{"compound": "Li2MgSnSe4", "space_group": "I-4", "method": "DFT-r2SCAN", "wavenumber of the lowest-lying optical phonon at the Brillouin zone centre (negative if imaginary) [cm-1]": 70.27, "mean high-frequency relative permittivity": 4.847, "mean long-wavelength refractive index": 2.202, "birefringence (ne − no)": 0.068}
{"compound": "Hf2Ir", "space_group": "I4/mcm", "method": "DFT-PBEsol", "wavenumber of the lowest-lying optical phonon at the Brillouin zone centre (negative if imaginary) [cm-1]": 76.98}
{"compound": "Pt2Ag3", "space_group": "R-3m", "method": "DFT-PBEsol", "wavenumber of the lowest-lying optical phonon at the Brillouin zone centre (negative if imaginary) [cm-1]": 36.87}
{"compound": "Se", "space_group": "R-3", "method": "rVV10", "wavenumber of the lowest-lying optical phonon at the Brillouin zone centre (negative if imaginary) [cm-1]": 79.91, "direction-averaged lattice contribution to the thermal conductivity at 300 K [W/(m·K)]": 1.259, "directionally averaged lattice thermal conductivity at 300 K without isotope scattering [W/(m·K)]": 1.274, "experiment": "Se (hexagonal, P3121): thermal conductivity = 2.04 W/(m K) (298 K)"}
{"compound": "Ba3Au2Zn2As4", "space_group": "P-3m1", "method": "DFT-PBEsol", "wavenumber of the lowest-lying optical phonon at the Brillouin zone centre (negative if imaginary) [cm-1]": 31.82}
{"compound": "TiAs2O6F2", "space_group": "P-3m1", "system": "in the unit cell of HfAs2O6F2", "method": "HSE06+D3", "wavenumber of the lowest-lying optical phonon at the Brillouin zone centre (negative if imaginary) [cm-1]": 52.69}
{"compound": "Zr6ScGa2C3", "space_group": "C2/m", "method": "MACE-MPA-0 (machine-learned potential)", "wavenumber of the lowest-lying optical phonon at the Brillouin zone centre (negative if imaginary) [cm-1]": -36.60}
{"compound": "CdAs2", "space_group": "I4_122", "system": "under biaxial strain of -3% in the (110) plane", "method": "optPBE-vdW", "wavenumber of the lowest-lying optical phonon at the Brillouin zone centre (negative if imaginary) [cm-1]": 39.22}
{"compound": "IBr", "space_group": "P2_1/c", "method": "HSE06+D3(BJ)", "remark": "doubtful: it relaxed to a cell whose proportions differ from the given one's by over 8%", "wavenumber of the lowest-lying optical phonon at the Brillouin zone centre (negative if imaginary) [cm-1]": 18.68}
{"compound": "CdZnSeTe", "space_group": "P3m1", "method": "Stillinger-Weber (force field)", "wavenumber of the lowest-lying optical phonon at the Brillouin zone centre (negative if imaginary) [cm-1]": 39.85}
{"compound": "Sr2CdBi2", "space_group": "Cmc2_1", "method": "DFT-PBEsol", "wavenumber of the lowest-lying optical phonon at the Brillouin zone centre (negative if imaginary) [cm-1]": 38.63}
{"compound": "NbCd2", "space_group": "P6/mmm", "method": "WC", "wavenumber of the lowest-lying optical phonon at the Brillouin zone centre (negative if imaginary) [cm-1]": 38.31}
{"compound": "GeAs2Te4", "space_group": "R-3m", "method": "r2SCAN+rVV10", "wavenumber of the lowest-lying optical phonon at the Brillouin zone centre (negative if imaginary) [cm-1]": -64.92}
{"compound": "Ag2HgGeS4", "space_group": "I-42m", "system": "under biaxial strain of -3% in the (001) plane, other dimensions fixed", "method": "DFT-HSE06", "wavenumber of the lowest-lying optical phonon at the Brillouin zone centre (negative if imaginary) [cm-1]": 20.61}
{"compound": "BaCa4O5", "space_group": "C2/m", "method": "DFT-PBEsol", "wavenumber of the lowest-lying optical phonon at the Brillouin zone centre (negative if imaginary) [cm-1]": 85.24, "mean high-frequency relative permittivity": 4.002, "mean long-wavelength refractive index": 2.001}
{"compound": "L10 FePt", "system": "uniaxial strain ∥ [100]: +3%", "method": "DFT-HSE06", "wavenumber of the lowest-lying optical phonon at the Brillouin zone centre (negative if imaginary) [cm-1]": 146.8}
{"compound": "alpha-Ti", "space_group": "P6_3/mmc", "system": "uniaxial strain ∥ [11-20]: -0.5%", "method": "GFN1-xTB (tight binding)", "wavenumber of the lowest-lying optical phonon at the Brillouin zone centre (negative if imaginary) [cm-1]": 151.4}
{"compound": "GeBiTe3", "space_group": "R-3", "system": "in the unit cell of GeSbTe3", "method": "r2SCAN+D3(BJ)", "wavenumber of the lowest-lying optical phonon at the Brillouin zone centre (negative if imaginary) [cm-1]": 30.56}
{"compound": "GdCuOSe", "space_group": "P4/nmm", "system": "uniaxial strain ∥ [100]: +1.5%", "method": "DFT-r2SCAN", "wavenumber of the lowest-lying optical phonon at the Brillouin zone centre (negative if imaginary) [cm-1]": 52.20}
{"compound": "NbAg4", "space_group": "I4/m", "system": "in the unit cell of NbPd4", "method": "DFT-r2SCAN", "wavenumber of the lowest-lying optical phonon at the Brillouin zone centre (negative if imaginary) [cm-1]": 141.9}
{"compound": "CaBiAsO6", "space_group": "P312", "system": "under biaxial strain of -1% in the (11-20) plane", "method": "DFT-r2SCAN", "wavenumber of the lowest-lying optical phonon at the Brillouin zone centre (negative if imaginary) [cm-1]": 104.0, "mean high-frequency relative permittivity": 3.963, "mean long-wavelength refractive index": 1.991}
{"compound": "MgZrN2", "space_group": "R-3m", "method": "DFT-r2SCAN", "wavenumber of the lowest-lying optical phonon at the Brillouin zone centre (negative if imaginary) [cm-1]": 164.3, "direction-averaged lattice contribution to the thermal conductivity at 300 K [W/(m·K)]": 16.54, "in-plane (⊥ c) lattice thermal conductivity at 300 K [W/(m·K)]": 19.02, "c-axis κ_lat at 300 K [W/(m·K)]": 11.58, "directionally averaged lattice thermal conductivity at 300 K without isotope scattering [W/(m·K)]": 17.11}
{"compound": "CoBiSe", "space_group": "Pmn21", "system": "on the lattice of CoBiTe", "method": "DFT-PBEsol", "wavenumber of the lowest-lying optical phonon at the Brillouin zone centre (negative if imaginary) [cm-1]": 72.58}
{"compound": "PbTi2SnO6", "space_group": "Amm2", "system": "under biaxial strain of +1.2% in the (001) plane", "method": "DFT-r2SCAN", "wavenumber of the lowest-lying optical phonon at the Brillouin zone centre (negative if imaginary) [cm-1]": 59.64, "mean high-frequency relative permittivity": 5.958, "mean long-wavelength refractive index": 2.441}
{"compound": "Na4CsI5", "space_group": "Immm", "method": "DFT-HSE06", "wavenumber of the lowest-lying optical phonon at the Brillouin zone centre (negative if imaginary) [cm-1]": -35.40}
{"compound": "La2PtCu", "space_group": "Amm2", "system": "-3.6% biaxial strain in the (100) plane", "method": "DFT-r2SCAN", "wavenumber of the lowest-lying optical phonon at the Brillouin zone centre (negative if imaginary) [cm-1]": 68.66}
{"compound": "Ti6Al3C2N", "space_group": "Cm", "system": "-1.2% biaxial strain in the (010) plane", "method": "DFT-PBEsol", "wavenumber of the lowest-lying optical phonon at the Brillouin zone centre (negative if imaginary) [cm-1]": 176.1}
{"compound": "PtRh", "space_group": "P-6m2", "method": "HISS", "wavenumber of the lowest-lying optical phonon at the Brillouin zone centre (negative if imaginary) [cm-1]": 20.08}
{"compound": "Ca2Bi2O7", "space_group": "P-1", "method": "DFT-PBEsol", "wavenumber of the lowest-lying optical phonon at the Brillouin zone centre (negative if imaginary) [cm-1]": 36.81}
{"compound": "KNbO3", "space_group": "Amm2", "method": "DFT-r2SCAN", "wavenumber of the lowest-lying optical phonon at the Brillouin zone centre (negative if imaginary) [cm-1]": -41.43, "mean high-frequency relative permittivity": 4.897, "mean long-wavelength refractive index": 2.213, "experiment": "electronic permittivity = 4.5 (single crystal, at 1060 nm, square of refractive index at 1.06 um), refractive index = 2.2 (single crystal, at 633 nm)"}
{"compound": "TaRhCoZn", "space_group": "I-4m2", "method": "DFT-r2SCAN", "wavenumber of the lowest-lying optical phonon at the Brillouin zone centre (negative if imaginary) [cm-1]": 143.1}
{"compound": "GaAl2N2As", "space_group": "I-4m2", "method": "PET-OMat-S (machine-learned potential)", "wavenumber of the lowest-lying optical phonon at the Brillouin zone centre (negative if imaginary) [cm-1]": 127.2}